Computed values

compound, system, theory, remark, result
"In-Ga-Zn oxide (amorphous, 2:1:2 metal atomic ratio)", "O atom (bonded to 2 In, 1 Ga and 1 Zn; 3.32 Å from the defect) at an O vacancy (charge +2; the missing O was bonded to 1 In and 2 Ga; nearest metals Ga at 2.6 Å, In at 2.7 Å, Ga at 2.8 Å, Zn at 3.3 Å and Ga at 3.3 Å)", LAK on r2SCAN geometries, such values missed their lab check; a learned potential made the glass, ¹⁷O quadrupolar coupling constant C_Q 3.00 MHz
amorphous In-Ga oxide (In:Ga = 2:1), "O atom (bonded to 3 Ga; 2.64 Å from the defect) at an O vacancy (charge +2; the missing O was bonded to 3 In and 1 Ga; nearest metals Ga at 2.1 Å, In at 2.2 Å, In at 2.6 Å, In at 2.6 Å and Ga at 3.3 Å)", LAK on r2SCAN geometries, such values missed their lab check; a learned potential made the glass, ¹⁷O quadrupolar coupling constant C_Q 4.43 MHz
"In-Ga-Zn oxide (amorphous, 5:1:3 metal atomic ratio)", "O atom (bonded to 2 In, 1 Ga and 1 Zn; 2.85 Å from the defect) at an O vacancy holding one H (charge +1; as H on metal; the missing O was bonded to 3 In and 1 Ga; nearest metals Ga at 1.8 Å, In at 2.2 Å, In at 2.3 Å, In at 2.3 Å and In at 3.4 Å)", HSE06 on r2SCAN geometries, such values missed their lab check; a learned potential made the glass, ¹⁷O quadrupolar coupling constant C_Q 2.79 MHz
"In-Ga-Zn oxide (amorphous, 1:2:1 metal atomic ratio)", "O atom (bonded to 1 In and 2 Ga; 3.85 Å from the defect) at interstitial H (charge +1; as a hydroxyl; nearest metals Ga at 2.5 Å, In at 2.7 Å, Zn at 2.7 Å, In at 2.9 Å and Ga at 2.9 Å)", HSE06 on r2SCAN geometries, such values missed their lab check; a learned potential made the glass, ¹⁷O quadrupolar coupling constant C_Q 5.52 MHz
amorphous InGaZnO4 of low density (5.24 g/cm³), "O atom (bonded to 3 In and 1 Ga; to 1 In, 1 Ga and 1 Zn without the defect; 3.68 Å from the defect) at interstitial H (charge -1; as a hydroxyl; nearest metals Zn at 2.6 Å, In at 2.7 Å, In at 2.7 Å, Ga at 3.0 Å and Ga at 3.3 Å)", r2SCAN, "such values missed their lab check; a learned potential made the glass; metals trap two of the electrons, and in HSE06 such forms are almost never as stable as charge +1; includes a lasting rearrangement of the glass", ¹⁷O quadrupolar coupling constant C_Q -3.06 MHz; EFG asymmetry parameter η 0.89
amorphous In2O3 (a-In2O3), "O atom (bonded to 5 In; to 4 In without the defect; 2.38 Å from the defect) at interstitial H (charge -1; as H on metal; nearest metals In at 1.8 Å, In at 2.0 Å, In at 2.2 Å, In at 3.0 Å and In at 3.4 Å)", LAK on r2SCAN geometries, such values missed their lab check; a learned potential made the glass; usually not the lowest form at this charge; includes a lasting rearrangement of the glass, ¹⁷O quadrupolar coupling constant C_Q -2.12 MHz
amorphous In-Ga-Zn oxide (In:Ga:Zn = 10:1:1), "O atom (neighbours In at 2.04 Å (which has 5 O), In at 2.22 Å (5 O), In at 2.24 Å (6 O); 2.84 Å from the defect) at an O vacancy holding one H (charge -1; as H on metal; the missing O was bonded to 4 In; nearest metals In at 2.2 Å, In at 2.4 Å, In at 2.5 Å, In at 2.6 Å and In at 2.6 Å)", r2SCAN, "such values missed their lab check; a learned potential made the glass; it may ionize in a larger cell; metals trap two of the electrons, and in HSE06 such forms are almost never as stable as charge +1", ¹⁷O quadrupolar coupling constant C_Q 4.37 MHz; EFG asymmetry parameter η 0.58
non-crystalline Ga-Zn oxide of metal composition Ga:Zn = 1:2, "O atom (bonded to 1 Ga and 2 Zn at 1.83 to 2.02 Å), defect-free, quenched sample 1", LAK on r2SCAN geometries, such values missed their lab check; a learned potential made the glass, ¹⁷O quadrupolar coupling constant C_Q 4.52 MHz
"In-Ga-Zn oxide (amorphous, 4:2:3 metal atomic ratio)", "O atom (bonded to 2 In and 1 Zn; 2.98 Å from the defect) at interstitial H (charge +1; as a hydroxyl; nearest metals Zn at 2.4 Å, In at 2.5 Å, Zn at 2.6 Å, In at 2.7 Å and Ga at 3.0 Å)", LAK on r2SCAN geometries, such values missed their lab check; a learned potential made the glass, ¹⁷O quadrupolar coupling constant C_Q 3.77 MHz
non-crystalline Ga-Zn oxide of metal composition Ga:Zn = 1:1, "O atom (bonded to 1 Ga and 3 Zn; 3.98 Å from the defect) at an O vacancy holding one H (charge +1; as H on metal; the missing O was bonded to 1 Ga and 3 Zn; nearest metals Zn at 1.7 Å, Zn at 1.8 Å, Zn at 2.6 Å, Ga at 3.2 Å and Ga at 3.2 Å)", HSE06 on r2SCAN geometries, such values missed their lab check; a learned potential made the glass; includes a lasting rearrangement of the glass, ¹⁷O quadrupolar coupling constant C_Q 2.33 MHz
amorphous In-Ga oxide (In:Ga = 3:1), "O atom (bonded to 3 In and 1 Ga at 1.98 to 2.18 Å), defect-free, quenched sample 2", LAK on r2SCAN geometries, such values missed their lab check; a learned potential made the glass, ¹⁷O quadrupolar coupling constant C_Q 1.30 MHz
non-crystalline Ga-Zn oxide of metal composition Ga:Zn = 1:5, "O atom (bonded to 1 Ga and 3 Zn; 2.85 Å from the defect) at interstitial H (charge -1; as a hydroxyl; nearest metals Zn at 2.2 Å, Ga at 2.3 Å, Zn at 2.5 Å, Zn at 2.6 Å and Zn at 2.7 Å)", LAK on r2SCAN geometries, "such values missed their lab check; a learned potential made the glass; metals trap two of the electrons, and in HSE06 such forms are almost never as stable as charge +1; includes a lasting rearrangement of the glass; the sign means little, as η is near 1", ¹⁷O quadrupolar coupling constant C_Q 2.68 MHz